Simulation summary

When solid Fe(C6H6NO2)3 (C6H6NO2 has SMILES CC(=O)C(C#N)=C(C)[O-]) (molecular crystal, SG P21/c, 8 f.u./primitive cell) is calculated with rev-vdW-DF2, the average Fe-O bond distance is 2.013 Å, the nearest N–H distance between neighboring molecules is 2.41 Å, the nearest C–H distance between neighboring molecules is 2.67 Å, the minimum intermolecular H–H distance is 2.10 Å and the nearest Fe–C distance between neighboring molecules is 4.25 Å.
We ran rev-vdW-DF2 on solid Fe(C9H15O2)3 (C9H15O2 has SMILES CCCCC(C(C)=O)=C(C)[O-]) (molecular crystal, P-1 symmetry, primitive-cell Z = 2, hypothetical structure with the Co analogue as template) and found that its average Fe-O bond distance is 2.008 Å, its nearest O–H distance between neighboring molecules is 2.36 Å, its minimum intermolecular H–H distance is 2.17 Å, its minimum intermolecular C–C distance is 3.37 Å and its nearest Fe–C distance between neighboring molecules is 4.34 Å.